Calculated properties

compound & system & functional & remark & result \\
\hline
adsorbate-free CoSi2(111) cut to expose an intact Si-Co-Si sandwich layer & Si atom (in C6H16NSi; bonded to 2 H and N, and to Co and Si of the surface) of reacted SiH3(NiPr2) (split into C6H16NSi (on Co and Si) and H (on Co and Si)), at a coverage of 0.91/nm² & r2SCAN ΔSCF on r2SCAN+rVV10 geometries & not checked against measurements; other products may be lower & chemical shift of the silicon 2p3/2 binding energy relative to silicon bound to 3 H and N in SiH3(NiPr2) vapour, after adding the work function that the surface has before adsorption -1.29 eV; initial-state part of the Si 2p3/2 shift (relative to Si bonded to 3 H and N in gaseous SiH3(NiPr2), after adding the adsorbate-free surface's work function) 1.50 eV; final-state (screening) part of the Si 2p3/2 shift (relative to Si bonded to 3 H and N in gaseous SiH3(NiPr2), after adding the adsorbate-free surface's work function) -2.79 eV \\
[Cu(C2H3O2)(OH)(H2O)3] in aqueous solution & square pyramidal, doublet, ligand bound by 1 carboxyl O; ligand, in any protonation state: acetate & B3LYP-D4/C-PCM with 12 explicit outer waters & - & mean length of the Cu–O bonds to the ligand's carboxyl donors 2.010 Å; average Cu–O distance to the hydroxo ligands 1.945 Å; average copper–water bond length 2.138 Å; n_HB donated to outer-shell waters 5; no. of H-bonds accepted from outer H₂O 6 \\
amorphous multicomponent oxide with In, Ga and Zn cations in a mole ratio of 3:1:2 & O vacancy (charge +1; the missing O was bonded to 2 In and 1 Ga; nearest metals Ga at 1.7 Å, In at 2.2 Å, In at 2.4 Å, Ga at 3.2 Å and Zn at 3.4 Å) & LAK on r2SCAN geometries & not checked against measurements; a learned potential made the glass; it may ionize in a larger cell; this form is never the stable one in HSE06 & rms EPR linewidth ΔB_rms (whole pattern, In, Ga and H hyperfine structure) 97.6 mT; square root of the second central moment of the full EPR spectrum due to In, Ga and H hyperfine interactions without the nucleus contributing most 51.7 mT; spin participation number divided by the number of atoms in the cell (N ≈ 170) 0.053 \\
AlN(10-10), with one F on each top Al and one H on each top N, after replacing 3.2 N per nm² by 3 F each & reaction N(surface) + 3 HF(g) → 3 F(surface) + NH3(g), 0.93 nm² cell & rev-vdW-DF2//r2SCAN+rVV10 & not checked against measurements; a rebuilt layer, which a real surface needn't reach & average ΔE of reaction over the coverage range from zero to the present coverage -2.41 eV; mean energy change of the reaction on going from 2.2 nm⁻² to this coverage -2.79 eV \\